Simulation summary

According to HSE06, In5PAs3Sb in Imm2 has a calculated Eg (direct) of 0.328 eV and a hole conductivity effective mass (directional harmonic mean) of 0.065 m_0.

At the HSE06+D3(BJ) level, C12H12S4 in P2_1/c (at 2 GPa) shows a calculated Eg (direct) of 2.138 eV and a hole conductivity effective mass (directional harmonic mean) of 0.703 m_0.

According to GW (G0W0@r²SCAN), BaSrPb in P4/nmm has a calculated Eg (direct) of 0.557 eV.

At the GW (G0W0@PBEsol) level, Sc2VAsO8 in Amm2 shows a calculated Eg (direct) of 5.710 eV and an optical transition energy (median) of 10.29 eV.